[r²SCAN with semicore states] amorphous InGaZnO4, In atom (bonded to 6 O at 2.15 to 2.24 Å), defect-free, quenched sample 7 (remark: such values missed their lab check, which had only other elements; a learned potential made the glass): quadrupole coupling constant C_Q of ¹¹⁵In = 87 MHz
[HSE06] argutite (GeO2), F atom occupying an O lattice site neighboring a vacant O site (F_O–Va_O), in its lowest form at each charge (remark: the pair may not be bound; not checked against measurements): relaxation volume for q = +3, EF at the VBM = 6.6 Å3, relaxation volume at charge +3, Fermi level at the bottom of the conduction band = 31.9 Å3, formation energy shift per percent of tensile biaxial (001) strain, q = +3, at EF = EV = -128 meV/%, minimum ∂E_form/∂ε over orientations, uniaxial tension along [100] with lateral relaxation, charge state +3, Fermi level at Ev = -39 meV/%, strain coefficient of the formation energy (tension positive) for uniaxial loading along [100] with free lateral relaxation, most positive over orientations, charge +3, Fermi level at EV = -31 meV/%
[HSE06-D3(BJ)//r²SCAN+rVV10 with a ωB97M-V cluster correction] mono-F-terminated Si(100)-(2×1) (one F bonded to each dimer atom), etch step (*Si)2(*SiF)Si• + SF6(g) → (*Si)2(*SiF)SiF + SF5(g) (the dangling bond taking F from SF6), 1.18 nm² cell (remark: not checked against measurements): initial-state adsorption energy E_ads (negative values indicate binding) = -0.23 eV, energy of reaction between the separated reactants and the separated products = -1.28 eV
[r²SCAN+rVV10] wurtzite AlN with Ca on 25% of the cation sites and Ta on 12.5% of the cation sites, stress-free, one quasi-random Al30Ca12Ta6N48 cell: mean basal-plane Born effective charge of Al (⊥ c) = 2.67 e, mean Born effective charge of aluminum parallel to the c axis = 2.67 e, mean basal-plane Born effective charge of Ta (⊥ c) = 3.94 e, mean Born effective charge of tantalum parallel to the c axis = 4.54 e, mean basal-plane Born effective charge of Ca (⊥ c) = 2.16 e, mean Born effective charge of calcium parallel to the c axis = 2.30 e
[r²SCAN molecular dynamics] clean W(110) surface, one impact of a neutral 25 eV Ar atom, incident along the normal, on a line that passes 0.87 Å from W at the top and 0.84 Å from W 2.1 Å below the top, slab at 0 K, depths below the host's highest atom, negative above it (remark: one trajectory, not a mean): depth z of the projectile 36.6 fs into the simulation = -1.12 Å, depth z of the projectile 45.7 fs into the simulation = -1.28 Å, depth z of the projectile 62.5 fs into the simulation = -2.12 Å, depth z of the projectile 77.8 fs into the simulation = -3.10 Å, depth z of the projectile 85.4 fs into the simulation = -3.59 Å, depth z of the projectile 100.5 fs into the simulation = -4.58 Å
[ωB97M-V//ωB97X-D3(BJ)] gas-phase dissociation CF2ClCF2Cl⁻ (much stretched) → CF2Cl⁻ + CF2Cl, parent molecule: 1,2-dichlorotetrafluoroethane (remark: not checked against measurements): ΔE_diss(0 K) = 2.48 eV
[scalar-relativistic LDA] isolated N⁰–Te⁰ atom pair, lowest electronic state found, relative to the separate atoms (remark: not checked against measurements): interaction potential at an internuclear distance of 0.45 Å = 1026.1 eV, interaction potential at an internuclear distance of 0.5 Å = 760.6 eV, interaction potential at an internuclear distance of 0.6 Å = 430.2 eV, interaction potential at an internuclear distance of 0.7 Å = 254.9 eV, interaction potential at an internuclear distance of 0.8 Å = 158.3 eV, interaction potential at an internuclear distance of 0.9 Å = 100.9 eV
[PBEsol] Ti lattice-matched in-plane to an Rh(100) substrate (remark: the same calculation in r2SCAN+rVV10 missed its lab check on wetting): energy cost per film atom of growing monolayer 1 from strain-free bulk metal (negative when wetting is favoured) = -0.75 eV, formation energy per atom of monolayer 2 relative to the unstrained bulk metal = -0.05 eV, formation energy per atom of monolayer 3 relative to the unstrained bulk metal = 0.04 eV, change in surface energy on adding the first monolayer, relative to the bulk metal = -1.69 J/m2, binding energy per atom of the first monolayer relative to free atoms (positive = bound) = 6.58 eV, energy of the substrate-capped first monolayer relative to the uncapped overlayer, per film atom = -0.94 eV
[HSE06 ΔSCF on r²SCAN geometries] β-Si3N4, C atom occupying a Si lattice site neighboring an O atom occupying a N lattice site (C_Si–O_N), charge +1, on the N site with 3 Si at 1.73 Å, atom: O with 2 Si at 1.64 to 1.65 Å, part of the defect (remark: such values missed their lab check): O 1s core-level shift with respect to O_N in the +1 charge state = -2.03 eV
[HSE06 on r²SCAN geometries] Ga-Zn-O in the amorphous phase (Ga:Zn at. ratio 5:1), O atom (bonded to 2 Ga and 1 Zn; 3.58 Å from the defect) at interstitial H (charge -1; as H on metal; nearest metals Ga at 1.6 Å, Ga at 2.5 Å, Ga at 2.8 Å, Ga at 3.0 Å and Ga at 3.3 Å) (remark: such values missed their lab check; a learned potential made the glass; usually not the lowest form at this charge): ¹⁷O quadrupole coupling C_Q (eQV_zz/h) = 6.22 MHz
[rev-vdW-DF2] single Sn adatom on a MoS2 monolayer, unreacted with the surface (remark: the same calculation in r2SCAN+rVV10 missed its lab check; the program warned about an electronic state): binding energy relative to the free atom (positive = bound) = 1.21 eV
[transition-state theory on PBEsol with r²SCAN+rVV10's prefactor] one Ir adatom at the A step of Cu(111), the step with a square microfacet (remark: the same calculation in r2SCAN+rVV10 missed its lab check on barriers; the adatom is metastable, as it's lower once it enters or rearranges the surface): rate constant k(25 °C) per path for terrace hops = 6.3e+09 s⁻¹, rate constant k(100 °C) per path for terrace hops = 2e+10 s⁻¹, rate constant k(250 °C) per path for terrace hops = 7.5e+10 s⁻¹
[r²SCAN-D4//ωB97X-D3(BJ)] the gas-phase dissociative electron attachment e⁻ + FeBr2(CO) → FeBr2⁻ + CO (remark: not checked against measurements): Eth (thermochemical, 0 K) = -1.38 eV
[r²SCAN + SOC + Boltzmann transport with a constant mean free path] Pd5ZnSe (space group P4/mmm, tetragonal), r2SCAN structure (remark: not checked against measurements): orbital MR (B ⊥ I, Bλ = 100 T nm, three-axis average) = 1.9 %, orbital MR (B ⊥ I, Bλ = 1000 T nm, three-axis average) = 56 %, orbital LMR at B × MFP = 100 T nm (mean of three axes) = 0.69 %, orbital LMR at B × MFP = 1000 T nm (mean of three axes) = 16 %
[RPBE//rev-vdW-DF2] β-Mo2N(001) surface reaction Mo(NH2)Cl(ad) + H(ad) → Mo(NH2)(ad) + HCl(ad) (Mo/N termination) (remark: this method puts whole depositions too far uphill; the program warned about an electronic state): ΔEr (each adsorbed species calculated separately) = 2.63 eV
[HSE06] 4H-SiC (space group P6_3mc, hexagonal), native C interstitial (C_i), 4H polytype, charge 0, spin 1, about Cs symmetry, nucleus: Si with 4 C at 1.78 to 1.88 Å, 1.78 Å from the atom with the most spin, mean of 2 alike (remark: the isotropic part lacks core polarization): ²⁹Si principal hyperfine coupling constant (smallest in magnitude) = -38.1 MHz, ²⁹Si principal hyperfine coupling constant (intermediate in magnitude) = -38.5 MHz, ²⁹Si principal hyperfine coupling constant of largest magnitude = -50.2 MHz
[CCSD(T)//ωB97X-D3(BJ)] reaction Ta(SH)(g) → Ta(g) + SH(g) (remark: not checked against measurements; a ground state's spin is unsure; an atom's spin-orbit lowering may be too small): 0 K bond dissociation energy = 3.23 eV
[rev-vdW-DF2] N_Nb in NbSi2(10-12) (Si-terminated, site depth 4.1 Å), N relaxes off the site: perpendicular height of nitrogen measured from the outermost atoms of the clean surface = -2.97 Å, off-center displacement of N = 1.48 Å, N–Si NN distance = 1.76 Å, q_Bader(N) = -1.94 e, maximum host-atom displacement = 0.27 Å
[PBEsol] Mg on Al's site in a stack of amorphous Al2O3 between Ru(0001) electrodes, 2.4 Å from the electrode's outer plane at interface 1, at a site bonded to 3 O + 2 Ru, 10.5×10¹³ per cm² (remark: one site in one model; not checked against measurements): formation energy at the electrode's Fermi level (against hcp Mg and fcc Al) = 0.80 eV
[r²SCAN on HSE06 geometries] C (space group Fd-3m, cubic), substitutional Cl atom (Cl_C), charge -2, spin 1/2, about Cs symmetry, nucleus: C with 4 C at 1.48 to 1.56 Å, 1.48 Å from the atom with the most spin, mean of 2 alike (remark: in a test radical the isotropic part was over 25% off the all-electron value): isotropic ¹³C hyperfine coupling constant = -23.4 MHz, b(¹³C) (where A∥ = a + 2b) = 0.74 MHz
[r²SCAN+rVV10] antipolar orthorhombic (Pbca) HfO2 with Mg on 3.12% of the cation sites and compensating vacancies on 1.56% of the O sites, clamped to the polar phase's (111) plane at +1% biaxial strain, in its own lowest orientation, one quasi-random Hf31MgO63 cell (remark: not checked against measurements): total energy relative to the ferroelectric orthorhombic (Pca2_1) film = -10.0 meV per formula unit
[transition-state theory on HSE06-D3(BJ)//r²SCAN+rVV10] amorphous SiO2 with 4.1 OH/nm², MoO2Br2 adsorbed, 1.45 nm² cell (remark: not checked against measurements; one patch of a glass that a learned potential made; the slab has a lower form): Arrhenius parameter Ea of molecular desorption at 250 °C = 1.04 eV, log10 of the first-order rate constant for molecular desorption in s⁻¹ at 150 °C = 5.4, log10 of the first-order rate constant for molecular desorption in s⁻¹ at 250 °C = 7.8, log10 of the first-order rate constant for molecular desorption in s⁻¹ at 350 °C = 9.4, log10 of the first-order rate constant for molecular desorption in s⁻¹ at 450 °C = 10.5
[ωB97M-V/SMD//B3LYP-D4] the aqueous cleavage of the Ge-O bond of Ge(OH)2F-OGe(OH)3 (a cluster model of GeO2) by OH⁻, 3 further explicit waters, etchant at 1 mol/L, an alternative to the lowest path found, associative path (remark: this method missed its lab check): overall free-energy barrier ΔG‡ (25 °C, largest climb from the reactants or any earlier minimum) = 66.6 kJ/mol
[r2SCAN] HfO2 (space group Pca21), N on O's site next to interstitial H, in its lowest form at each charge (remark: not checked against measurements): minimum principal component of the elastic dipole tensor for q = 0 (positive = expansive) = 1.3 eV, median of the three elastic dipole tensor eigenvalues for the defect with charge 0 (positive when the crystal tends to expand) = 4.0 eV, maximum eigenvalue of the elastic dipole tensor Pij for q = 0 (positive = expansive) = 5.1 eV